Simulation summary

Compound; Symmetry; Case; Theory; Remark; Result
alpha-quartz silicon(IV) oxide; P3221, trigonal; Ge_Si–Sn_Si complex, net spin 0 μB at charge 0 and 1 μB at charge -1; HISS; the same atoms are lower as another defect; "mass-weighted displacement ΔQ between the charge states (0/-1) 5.96 amu^½ Å; largest displacement of an atom between the charge states (0/-1) 0.67 Å"
beta-trisilicon tetranitride; -; C_Si–C_Si complex, net spin 1 μB at charge -1 and 0 μB at charge -2, in a metastable form at charge -2; DD-r2SCAN; one charge is never the lowest (negative U); "mass-weighted displacement ΔQ between the charge states (-1/-2) 1.46 amu^½ Å; largest displacement of an atom between the charge states (-1/-2) 0.26 Å"
B4 zinc monoxide; -; Te_O center, net spin 0 μB at charge +4 and 1 μB at charge +3, in a metastable form at charge +3; HSE06 hybrid DFT; "the same atoms are lower as another defect; one charge is never the lowest (negative U); an unsure charge correction"; "mass-weighted displacement ΔQ between the charge states (+4/+3) 8.95 amu^½ Å; largest displacement of an atom between the charge states (+4/+3) 0.79 Å"
O interstitial near the a-Al2O3/β-Ga2O3(-201) interface; -; 0.7 Å into the β-Ga2O3 from interface 1, bonded to 1 Al + 1 Ga + 1 O at charge +1, bonded to 3 Al at charge -2; HSE06 hybrid DFT; "one site in one model; a metastable level; the defect moves or rebonds away from this site; its depth differs with its charge; this method missed its lab check; includes rebonding"; mass-weighted displacement ΔQ between the charge states (0/-1) 18.0 amu^½ Å
α-aluminum(III) oxide; R-3c, rhombohedral; W_i center, net spin 1 μB at charge +1 and 0 μB at charge 0; HISS; -; "mass-weighted displacement ΔQ between the charge states (+1/0) 1.01 amu^½ Å; largest displacement of an atom between the charge states (+1/0) 0.07 Å"
monoclinic gallium sesquioxide; -; N_O–H_i complex, on the O site with 3 Ga neighbours at a mean 1.87 Å, net spin 0 μB at charge +2 and 1 μB at charge +1, in a metastable form at charge +1; r2SCAN meta-GGA; "one charge is never the lowest (negative U); the pair isn't bound at some charges"; "mass-weighted displacement ΔQ between the charge states (+2/+1) 4.01 amu^½ Å; largest displacement of an atom between the charge states (+2/+1) 0.56 Å"
monoclinic hafnium(IV) oxide; P21/c, monoclinic; In_Hf–H_i complex, net spin 1 μB at charge -1 and 0 μB at charge -2, in a metastable form at charge -2; r2SCAN meta-GGA; "one charge is never the lowest (negative U); the pair isn't bound at some charges; one charge would lose its carrier to a band"; "mass-weighted displacement ΔQ between the charge states (-1/-2) 1.83 amu^½ Å; largest displacement of an atom between the charge states (-1/-2) 0.12 Å"
argutite (germanium(IV) oxide); -; Nb_Ge center, net spin 0 μB at charge +1 and 1 μB at charge 0; r2SCAN meta-GGA; -; "mass-weighted displacement ΔQ between the charge states (+1/0) 0.96 amu^½ Å; largest displacement of an atom between the charge states (+1/0) 0.06 Å"
4H-carborundum; -; B_C–Mg_Si complex, on the quasi-cubic site of C and the quasi-cubic site of Si, net spin 0 μB at charge -1 and 1 μB at charge -2, in a metastable form at charge -1; HSE06 hybrid DFT; -; "mass-weighted displacement ΔQ between the charge states (-1/-2) 0.82 amu^½ Å; largest displacement of an atom between the charge states (-1/-2) 0.13 Å"
HfZrO4; Pc; Ag on Hf's site, net spin 1 μB at charge -2 and 0 μB at charge -3; DD-r2SCAN; -; "mass-weighted displacement ΔQ between the charge states (-2/-3) 2.03 amu^½ Å; largest displacement of an atom between the charge states (-2/-3) 0.17 Å"
near-interface O vacancy in SiO2/Si(111); -; 4.5 Å into the amorphous SiO2 from interface 1, at a site bonded to 2 Si; HSE06 hybrid DFT; "one site in one model; one charge is only metastable; this method missed its lab check"; mass-weighted displacement ΔQ between the charge states (+2/+1) 3.8 amu^½ Å
wurtzite aluminium nitride; P63mc, hexagonal; V_Al–V_N complex, net spin 1 μB at charge +3 and 0 μB at charge +2, in a metastable form at charge +2; r2SCAN meta-GGA; "the spin is unsure; may be a broken-symmetry spin state; one charge would lose its carrier to a band"; "mass-weighted displacement ΔQ between the charge states (+3/+2) 1.07 amu^½ Å; largest displacement of an atom between the charge states (+3/+2) 0.14 Å"
C; Fd-3m; Pt on C's site, net spin 3 μB at charge -1 and 2 μB at charge -2; HSE06 hybrid DFT; -; "mass-weighted displacement ΔQ between the charge states (-1/-2) 1.46 amu^½ Å; largest displacement of an atom between the charge states (-1/-2) 0.10 Å"
hexagonal La2O3; P-3m1; C on O's site, net spin 2 μB at charge 0 and 1 μB at charge -1; DD-r2SCAN; -; "mass-weighted displacement ΔQ between the charge states (0/-1) 2.45 amu^½ Å; largest displacement of an atom between the charge states (0/-1) 0.08 Å"
In_Hf near the a-HfO2/a-InGaZnO4 interface; -; 0.4 Å into the amorphous HfO2 from interface 1, at a site bonded to 6 O; HSE06 hybrid DFT; "one site in one model; a metastable level; includes a wider rearrangement of the stack; involves a charge at which the stack's own anions bond to each other; not converged with the cell's size; this method missed its lab check; includes rebonding"; mass-weighted displacement ΔQ between the charge states (+1/0) 19.4 amu^½ Å
cubic diindium trioxide; -; Co_In center, on the In site with 6 O neighbours at a mean 2.18 Å, net spin 4 μB at charge 0 and 3 μB at charge -1; HSE06 hybrid DFT; -; "mass-weighted displacement ΔQ between the charge states (0/-1) 1.54 amu^½ Å; largest displacement of an atom between the charge states (0/-1) 0.16 Å"
interstitial H near the interface of pseudomorphic Ge on Si(001); -; 0.0 Å into the Si from interface 1, bonded to 1 Ge + 1 Si at charge +1, bonded to 1 Si at charge -1; HSE06 hybrid DFT; "one site in one model; one charge is only metastable; this method missed its lab check; includes rebonding"; mass-weighted displacement ΔQ between the charge states (0/-1) 6.8 amu^½ Å